We ran AFQMC on cohesion (with the RPA's size correction) on BeCN2 (Cc) and found that its E_coh (AFQMC) is 5.69 eV atom⁻¹ and its relative correlation contribution to the cohesive energy is 37 %.
We ran DFT (r2SCAN) on LaN3Sc2 (Imm2) and found that its formation energy from the elements is -1.86 eV atom⁻¹.
When ferric oxide (Imma) is calculated with hybrid DFT (HSE06), the calculated band gap Eg is 2.56 eV. Measurements on Fe2O3 (hematite, R-3c) find a band gap of 2.1 eV (n-type).
When GeSb2Se5 (C2/m) is calculated with r2SCAN+rVV10, the mean atomic volume is 28.6 Å^3/atom.
When CuGeIn2O6 (Pnma) is calculated with DFT (r2SCAN), the formation energy from the elements is -1.61 eV atom⁻¹.
When magnesium orthosilicate (I-42d) is calculated with DFT (r2SCAN), the formation energy from the elements is -3.02 eV atom⁻¹. Experiment gives Mg2SiO4 (Pnma) a formation enthalpy of -2179.4 kJ/mol (298 K).
When GeO3V (R-3) (start: HSE06) is calculated with spin-polarised G0W0@HSE06, the separation between the conduction band edge and the lowest unoccupied d level in G₀W₀ starting from HSE06 is 1.49 eV.
When Al9Ca4Mn3Y2(10-10) (P-3m1) is calculated with DFT (r2SCAN), the surface formation energy is 1.21 J m-2.
We ran DFT (r2SCAN) on AsBa2FO4 (I-42d) and found that its density is 4.93 g/cm^3, its E_hull (compound itself excluded from the hull) is 55 meV per atom and its cohesive energy Ec is 5.18 eV atom⁻¹.
When In2N3Y (Pnma) is calculated with DFT (r2SCAN), the net magnetization is 0.00 μB per atom.
We ran r2SCAN+rVV10 on Sc2SnTe5 (Cm) (ISPIN = 1) and found that its formation energy from the elements is -0.96 eV atom⁻¹.
When AlCu3LaO12Tc3 (P2/c) is calculated with r2SCAN+U, the density is 6.71 g/cm^3 and the E_hull (compound itself excluded from the hull) is 4 meV per atom.
We ran DFT (r2SCAN) on BiGaO3(1 1 0) (Cmcm) and found that its surface formation energy is 0.45 J m-2.
We ran r2SCAN+U+rVV10 on O4SnV2 (P21/c) and found that its density is 5.34 g/cm^3.
When InAlSnO4 (C2/m) is calculated with DFT (r2SCAN), the calculated direct gap Eg^dir is 2.40 eV.
We ran DFT (r2SCAN) on C1b MnPtSb and found that its net magnetization is 1.39 μB per atom. As measured, MnPtSb (F-43m) has a saturation moment per atom of 1.38 μB (C1b, 0 K, slowly cooled from 850 C, ordered).
We ran DFT (r2SCAN) on IrO6Pt2 (P2/m) and found that its mean atomic volume is 10.7 Å^3/atom.
When Co2MnSn (Fm-3m) is calculated with DFT (r2SCAN), the bulk modulus is 173 GPa.
When Al2Co13Y3 (Cmmm) is calculated with DFT (r2SCAN), the G-modulus is 52 GPa and the E is 139 GPa.
We ran DFT (r2SCAN) on W9C (P4/mnc) and found that its density is 18.37 g/cm^3, its E_hull (compound itself excluded from the hull) is 268 meV per atom, its cohesive energy Ec is 7.70 eV atom⁻¹ and its total density of states (TDOS) at EF is 0.63 per eV per atom.
When BiNbSbSe6 (C2) is calculated with r2SCAN+rVV10, the density is 6.16 g/cm^3, the E_hull (compound itself excluded from the hull) is 64 meV per atom, the cohesive energy Ec is 3.64 eV atom⁻¹ and the total density of states (TDOS) at EF is 0.13 per eV per atom.
We ran r2SCAN+rVV10 on Cu2O5Sn2 (P-1) and found that its mean atomic volume is 14.0 Å^3/atom.
We ran derived from G0W0@HSE06 on AuF2Na (R-3m) and found that its G₀W₀ quasiparticle gap opening relative to HSE06 is 1.15 eV.
We ran r2SCAN+U on low-temperature tetragonal La2NiO4(1 0 0) and found that its surface formation energy is 1.10 J m-2.
When Ba2BiGaO6 (Fm-3m) is calculated with DFT (r2SCAN), the net magnetization is 0.00 μB per atom.
When FeGaInN4Y (Pmn21) is calculated with DFT (r2SCAN), the formation energy from the elements is -0.63 eV atom⁻¹.
When Sr5CoP4 (P1) is calculated with DFT (r2SCAN) (remark: the magnetic order is undecided), the largest atom-resolved magnetic moment is 0.79 Bohr magnetons, the μ0M is 0.03 T, the abs((N_↑ − N_↓)/(N_↑ + N_↓)) at EF is 40 % and the energy by which FM order is favored over the best competing order is 0.0 meV per magnetic atom.
When I2KNa4P (R-3m) is calculated with DFT (r2SCAN), the density is 2.51 g/cm^3 and the cohesive energy Ec is 2.39 eV atom⁻¹.
When bismuth oxide (Pnma) is calculated with G0W0 with spin-orbit coupling, the calculated band gap Eg is 3.98 eV. Experiment gives Bi2O3 (α) a band gap of 2.85 eV (indirect).
We ran r2SCAN+rVV10 on BiSrTe4Tl3(2 0 -3) (Cm) (remark: may be polar) and found that its surface formation energy is 0.34 J m-2.
We ran DFT (r2SCAN) on Au2BaNbS4 (P1) and found that its formation energy from the elements is -1.11 eV atom⁻¹.
We ran r2SCAN+rVV10 on Ca2S4Sn(1 0 0) (C2/m) and found that its VBM depth below vacuum is 5.67 eV.